{"compound": "trigonal Hf2S8TaZr", "space_group": "P3m1, #156", "method": "HSE06", "calculated band gap [eV]": 0.00}
{"compound": "orthorhombic SiTe", "space_group": "Cmc21, #36", "system": "started as Cmc21", "method": "r2SCAN", "calculated band gap [eV]": 0.66, "experiment": "SiTe (amorphous): optical gap = 1.24 eV (mobility edge to mobility edge transition, pump-probe reflectivity)"}
{"compound": "RhPtAl2", "space_group": "Fm-3m", "system": "on the lattice of RhNiAl2", "method": "rSCAN", "calculated band gap [eV]": 0.00}
{"compound": "GeSi7C2", "space_group": "R3m", "system": "-1% biaxial strain in the (11-20) plane", "method": "GFN1-xTB (tight binding)", "calculated band gap [eV]": 0.00}
{"compound": "tetragonal BaMn4P4Y", "space_group": "P4/mmm, #123", "system": "at 3 GPa", "method": "LDA", "calculated band gap [eV]": 0.00}
{"compound": "tetragonal AlMg4Pt3", "space_group": "P4/mmm, #123", "method": "vdW-DF-cx", "calculated band gap [eV]": 0.00}
{"compound": "tetragonal Cd4MnRh2", "space_group": "P4/mmm, #123", "method": "HSE06", "calculated band gap [eV]": 0.00}
{"compound": "PbZrO3", "space_group": "R-3", "method": "r2SCAN", "calculated band gap [eV]": 3.31}
{"compound": "rhombohedral Co2Ga4Sc", "space_group": "R-3m, #166", "method": "HSE12s", "calculated band gap [eV]": 0.00}
{"compound": "triclinic NO2", "space_group": "P-1, #2", "system": "at 4.5 GPa", "method": "DD-r2SCANH", "calculated band gap [eV]": 5.95}
{"compound": "triclinic C10H12Br2CuN4O2", "space_group": "P-1, #2", "method": "Hartree-Fock", "calculated band gap [eV]": 10.21}
{"compound": "tetragonal Fe2MnPd2Pt", "space_group": "P4mm, #99", "system": "on the lattice of MnFe2PtNi2", "method": "PBEsol+DMFT", "calculated band gap [eV]": 0.00}
{"compound": "orthorhombic Cd3Pb2Se5", "space_group": "Imm2, #44", "method": "mBEEF", "calculated band gap [eV]": 1.64}
{"compound": "trigonal Hf2NbS8Zr", "space_group": "P3m1, #156", "system": "+1.6% uniaxial strain along [1-100]", "method": "r2SCAN+D3(BJ)", "calculated band gap [eV]": 0.00}
{"compound": "cubic Ag2HfO6S", "space_group": "Fm-3m, #225", "method": "GW (G₀W₀@HSE06)", "calculated band gap [eV]": 3.86}
{"compound": "orthorhombic O4Pb2Sn", "space_group": "Pmc21, #26", "method": "PBEsol", "calculated band gap [eV]": 0.59}
{"compound": "monoclinic K2NiO4Pb", "space_group": "P2/m, #10", "system": "no spin", "method": "HISS", "calculated band gap [eV]": 1.42}
{"compound": "RhPdAs", "space_group": "P4/nmm", "system": "+1.6% uniaxial strain along [100], other dimensions held", "method": "HSE06", "calculated band gap [eV]": 0.00}
{"compound": "triclinic O11Sc2Si4", "space_group": "P-1, #2", "system": "at 3 GPa", "method": "DD-RSH-CAM", "calculated band gap [eV]": 8.57}
{"compound": "triclinic SSe", "space_group": "P1, #1", "method": "DSH", "calculated band gap [eV]": 3.09}
{"compound": "monoclinic C7H4Cl2O", "space_group": "P21, #4", "method": "rVV10", "calculated band gap [eV]": 2.47}
{"compound": "tetragonal Ag6As2Sr", "space_group": "P4/mmm, #123", "system": "at 12 GPa", "method": "OFR2", "calculated band gap [eV]": 0.00}
{"compound": "Cu2CdSnS4", "space_group": "C2", "method": "WC", "calculated band gap [eV]": 0.00, "experiment": "Cu2CdSnS4 (I-42m): band gap = 1.37 eV"}
{"compound": "orthorhombic MoTi2Zn2Zr", "space_group": "Cmmm, #65", "system": "-3% uniaxial strain along [001]", "method": "PBEsol", "calculated band gap [eV]": 0.00}
{"compound": "trigonal S4Se3TeTi4", "space_group": "P3m1, #156", "method": "r2SCAN+D3(BJ)", "calculated band gap [eV]": 0.00}
{"compound": "orthorhombic O6Pb2SnZr", "space_group": "Pmm2, #25", "system": "+2% biaxial strain in the (001) plane", "method": "HSE06", "calculated band gap [eV]": 3.86}
{"compound": "trigonal AcFeH6Li", "space_group": "P3m1, #156", "system": "-1% uniaxial strain along [0001]", "method": "r2SCAN", "calculated band gap [eV]": 1.10}
{"compound": "cubic CuF4In", "space_group": "P-43m, #215", "system": "at 4 GPa", "method": "HSE06", "calculated band gap [eV]": 0.63}
{"compound": "tetragonal BMg3N3", "space_group": "P4/mmm, #123", "system": "+1.5% uniaxial strain along [001]", "method": "GW (G₀W₀@HSE06)", "calculated band gap [eV]": 2.19}
{"compound": "NbOBrI2", "space_group": "C2/m", "system": "at 1 GPa", "method": "r2SCAN+D3(BJ)", "calculated band gap [eV]": 0.89}
{"compound": "tetragonal AlMn2", "space_group": "I4/mmm, #139", "system": "-1% biaxial strain in the (110) plane", "method": "WC", "calculated band gap [eV]": 0.00}
{"compound": "CrHfF6", "space_group": "R-3", "method": "PBEsol+DMFT", "calculated band gap [eV]": 3.12}